Computed values

the reaction RhCp(CO)2* → RhCp(CO)* + CO* on Rh(211) precovered with 1.7 (Cp) per nm², 1.78 nm² cell / rev-vdW-DF2 (remark: this method missed its lab check on clean surfaces' barriers; the layer rearranges into a higher form than its reference, and a lower one may exist; an adsorbate's ring lies on the surface, and has nearly left its metal; the search may have missed a lower arrangement of the layer) / E_TS − E_IS, with the adsorbed reactant as initial state 0.22 eV
the reaction Al(CH3CH(CH2)CH3)3* → Al(CH3CH(CH2)CH3)2* + CH3CH(CH2)CH3* on Al-terminated RuAl(100) precovered with 3.7 Cl per nm², 1.61 nm² cell / optB88-vdW//rev-vdW-DF2 (remark: the same calculation in rev-vdW-DF2 missed its lab check on clean surfaces' barriers) / E_TS − E_IS, with the adsorbed reactant as initial state 0.69 eV / transition-state energy relative to the gas-phase reactant -1.51 eV / ΔE_a,app (covered − clean), with gas-phase reference states -0.35 eV
H elimination from adsorbed Rh(CH₂CHCH₂)(CO)₂ to adsorbed Rh(CH₂CCH₂)(CO)₂ on Si-terminated RhSi(011) (MnP-type, lattice axes b < a < c) carrying 7.6 Cl/nm², simulation cell of 1.58 nm² in the surface plane / RPBE//rev-vdW-DF2 (remark: the layer rearranges into a higher form than its reference, and a lower one may exist; the barrier may be too low, as DFT didn't follow the whole path; the reactant is unbound in this method, so this means little) / E_TS − E_IS, with the adsorbed reactant as initial state 0.72 eV
the reaction cyclo[CCHCH2CHCHCHCHCH]* → cyclo[CCCH2CHCHCHCHCH]* + H* on Al/Cu-terminated θ-CuAl2(101) / rev-vdW-DF2 (remark: this method missed its lab check) / E_TS − E_IS, with the adsorbed reactant as initial state 1.13 eV
reaction Ru(cyclo[CH₂CHCHCHCHCH])* → Ru* + cyclo[CH₂CHCHCHCHCH]* on Ru(101̄5) precovered with 11.8 O per nm², simulation cell of 1.35 nm² in the surface plane / r2SCAN+rVV10//rev-vdW-DF2 (remark: the same calculation in rev-vdW-DF2 missed its lab check on clean surfaces' barriers; the layer rearranges into a higher form than its reference, and a lower one may exist; the barrier may be too high, as the path starts above the reactants' lowest state; the search may have missed a lower arrangement of the layer; a lower path may have been missed; only an estimate, as no saddle converged) / E_TS − E_IS, with the adsorbed reactant as initial state 1.68 eV
CH₃I* dissociation to CH₃* and I* on Mo/Si-terminated t-MoSi₂(110) / rev-vdW-DF2 (remark: this method missed its lab check) / E_TS − E_IS, with the adsorbed reactant as initial state 0.66 eV / transition-state energy relative to the gas-phase reactant -0.39 eV
surface reaction NH₂(a) → NH(a) + H(a) on the Si termination of HfSi(210) (unit cell axes b < c < a) / rev-vdW-DF2 (remark: this method missed its lab check) / E_TS − E_IS, with the adsorbed reactant as initial state 0.97 eV
CH₃OH_ads → CH₂OH_ads + H_ads on aluminum-terminated NiAl(100) / RPBE//rev-vdW-DF2 / E_TS − E_IS, with the adsorbed reactant as initial state 1.37 eV / transition-state energy relative to the gas-phase reactant 0.85 eV
reaction Ru(PF3)2* → Ru(PF3)* + PF3* on Ru/Si-terminated CsCl-type RuSi(110) precovered with 6.2 P per nm², simulation cell of 0.97 nm² in the surface plane / rev-vdW-DF2 (remark: this method missed its lab check on clean surfaces' barriers; the surface itself rearranges; the layer rearranges into a higher form than its reference, and a lower one may exist) / E_TS − E_IS, with the adsorbed reactant as initial state 1.19 eV / E_a,rev (from separately adsorbed products) 1.00 eV
the reaction MoO2Cl2* → MoO2Cl* + Cl* on Mo(110) precovered with 3.6 CH3 per nm², 1.12 nm² cell / RPBE//rev-vdW-DF2 / E_TS − E_IS, with the adsorbed reactant as initial state 0.62 eV
*CH₃OH → *CH₃O + *H on Ir(111) predosed with chlorine to 7.8 atoms nm⁻², simulation cell of 1.03 nm² in the surface plane / optB88-vdW//rev-vdW-DF2 (remark: the same calculation in rev-vdW-DF2 missed its lab check on clean surfaces' barriers; the layer rearranges into a higher form than its reference, and a lower one may exist; the search may have missed a lower arrangement of the layer) / E_TS − E_IS, with the adsorbed reactant as initial state 1.44 eV / E_a,rev (from separately adsorbed products) 0.49 eV / transition-state energy relative to the gas-phase reactant 0.75 eV / ΔE_a,app (covered − clean), with gas-phase reference states 0.74 eV
reaction Ni(CH2CHCH2)(Cp)* → Ni(Cp)* + CH2CHCH2* on Ni/Si-terminated NiSi(111) precovered with 2.6 H per nm², simulation cell of 1.16 nm² in the surface plane / RPBE//rev-vdW-DF2 (remark: the layer rearranges into a higher form than its reference, and a lower one may exist; the barrier may be too high, as the path starts above the reactants' lowest state; the reactant is unbound in this method, so this means little) / E_TS − E_IS, with the adsorbed reactant as initial state 0.98 eV
reaction SiH₃CH₃* → CH₃* + SiH₃* on Si-terminated NiSi₂(111) precovered with 1.7 PF₃ per nm², simulation cell of 1.15 nm² in the surface plane / RPBE//rev-vdW-DF2 (remark: the reactant is unbound in this method, so this means little) / E_TS − E_IS, with the adsorbed reactant as initial state 1.89 eV
the reaction C2H4* → 2 CH2* on Hf/N-terminated HfN(100) / optB88-vdW//rev-vdW-DF2 (remark: the same calculation in rev-vdW-DF2 missed its lab check) / E_TS − E_IS, with the adsorbed reactant as initial state 1.57 eV / transition-state energy relative to the gas-phase reactant 0.43 eV
the reaction SiFI2* → SiFI* + I* on Co/Si-terminated CoSi2(110) / rev-vdW-DF2 (remark: this method missed its lab check) / E_TS − E_IS, with the adsorbed reactant as initial state 0.11 eV
Ti(CH₃)Cl₃* ⟶ Ti(CH₂)Cl₃* + H* on a 17.1 nm⁻² H-precovered, Al-terminated Al₃Ti(110) surface, simulation cell of 1.4 nm² in the surface plane / optB88-vdW//rev-vdW-DF2 (remark: the same calculation in rev-vdW-DF2 missed its lab check on clean surfaces' barriers; the search may have missed a lower arrangement of the layer; a lower path may have been missed) / E_TS − E_IS, with the adsorbed reactant as initial state 1.24 eV
the reaction Mo(NH2)(CO)5* → Mo(NH2)(CO)4* + CO* on Mo/N-terminated β-Mo2N(001) / rev-vdW-DF2 (remark: this method missed its lab check; only an estimate, as no saddle converged) / E_TS − E_IS, with the adsorbed reactant as initial state 0.08 eV
SiHBr₃* → SiHBr₂* + Br* on the Si/Ti-terminated C54-TiSi₂(131) surface (lattice parameters a < b < c) / RPBE//rev-vdW-DF2 (remark: it probably has a faster way to split; further bonds break past the saddle) / E_TS − E_IS, with the adsorbed reactant as initial state 0.08 eV / transition-state energy relative to the gas-phase reactant -0.09 eV
the reaction AlH3(N(CH3)3)* → AlH2(N(CH3)3)* + H* on Al/Co-terminated CoAl(110) precovered with 3.3 CH2CHCH2 per nm², 0.91 nm² cell / optB88-vdW//rev-vdW-DF2 (remark: the same calculation in rev-vdW-DF2 missed its lab check on clean surfaces' barriers) / E_TS − E_IS, with the adsorbed reactant as initial state 0.28 eV / transition-state energy relative to the gas-phase reactant -2.38 eV / ΔE_a,app (covered − clean), with gas-phase reference states 0.86 eV
the reaction W(C6H6)2* → W(C6H6)* + C6H6* on W(110) / r2SCAN+rVV10//rev-vdW-DF2 (remark: the same calculation in rev-vdW-DF2 missed its lab check; the path may rise further; only an estimate, as no saddle converged) / E_TS − E_IS, with the adsorbed reactant as initial state 0.85 eV / transition-state energy relative to the gas-phase reactant -1.36 eV
reaction Cu(Cp)* → Cu(cyclo[CCHCHCHCH])* + H* on Al/Cu-terminated η2-CuAl(001) (axes b < c < a) / RPBE//rev-vdW-DF2 / E_TS − E_IS, with the adsorbed reactant as initial state 1.49 eV
AlI₃_ads → AlI₂_ads + I_ads on aluminum-terminated Ni₂Al₃(101̄1) / RPBE//rev-vdW-DF2 (remark: it probably has a faster way to split) / E_TS − E_IS, with the adsorbed reactant as initial state 0.26 eV / transition-state energy relative to the gas-phase reactant -1.71 eV
reaction Ti(NH3)CpCl* → Ti(NH2)CpCl* + H* on N/Ti-terminated TiN(100) / RPBE//rev-vdW-DF2 / E_TS − E_IS, with the adsorbed reactant as initial state 0.52 eV
elementary step SiH₃SiH₂SiH₂* → SiH₃SiH₂* + SiH₂* on Ti₅Si₃(0001) with mixed Si/Ti termination / RPBE//rev-vdW-DF2 (remark: the program warned about an electronic state; an adsorbate has partly split; only an estimate, as no saddle converged) / E_TS − E_IS, with the adsorbed reactant as initial state 0.88 eV